Simulation summary

* rorisite (CaFCl): GW (G0W0@PBE) calculated band gap 9.04 eV
* Ni3PdCo3Fe (P-4m2): WC mean density of states in a window of roughly ±0.2 eV centred on E_F 1.118 states/eV per atom, near-E_F spin polarization -67.30 %, maximum local spin moment 2.568 Bohr magnetons
* TaHfSi2 (Pmmn): DFT (PBE) average volume per atom 16.9 Å^3/atom
* Cu3Co (Pm-3m): PET-OMat-S (machine-learned potential) heat of formation 0.18 eV/atom
* SnGe5N8 (F-43m), uniaxial strain ε = -1.6% along [001]: PET-MAD-S 1.6 (machine-learned potential) average volume per atom 10.4 Å^3/atom
* Ga3NPAs (P3m1): DFT (PBE) mean density of states in a window of roughly ±0.2 eV centred on E_F 0.081 states/eV per atom
* PtSnO2 (R-3m), on the lattice of PtCoO2: DFT (PBEsol) ρλ figure of merit for basal-plane transport 9.559 10⁻¹⁶ Ω m²
* Nb2CN (R-3m), +1.6% uniaxial strain along [0001]: DFT (PBE) mean density of states in a window of roughly ±0.2 eV centred on E_F 0.316 states/eV per atom, mean carrier speed at the Fermi energy 7.201 10⁵ m/s, strain energy 3.539 meV atom⁻¹, axial stress under uniaxial loading (tensile positive) 6.258 GPa
* NaLiTa2O6 (R3): DFT (PBE) electron band mass 0.90 m_e
* Ga2NP (P-6m2): PBE+D3(BJ) heat of formation 0.44 eV/atom
* Ba3C (P63/mcm), biaxial ε_∥ = -1%, (0001) plane: RPBE mean density of states in a window of roughly ±0.2 eV centred on E_F 0.713 states/eV per atom, strain energy 0.879 meV atom⁻¹, direction-averaged in-plane stress σ_ip (positive for tension) -0.329 GPa
* TiPtRu3Si5 (P4mm): MACE-MPA-0 (machine-learned potential) average volume per atom 13.2 Å^3/atom